First-principles data

At the DFT (r2SCAN) level, the Fe2CoNi (110) surface in Pmmm (4.0 Å film) (remark: doubtful: it includes the strain energy of another functional's geometry) shows a surface energy of 2.11 J/m2. According to DFT (LDA), the V2Al3 (100) surface in P4/m (9.0 Å film) has a work function of 3.79 eV. According to hybrid DFT (HSE06), MoSeTe in Imm2 has a theoretical smallest direct gap of 1.459 eV. According to HISS, the CsYMnBr6 (11-20) surface in P312 (14.0 Å film) (remark: doubtful: it includes the strain energy of another functional's geometry) has a surface energy of 0.16 J/m2.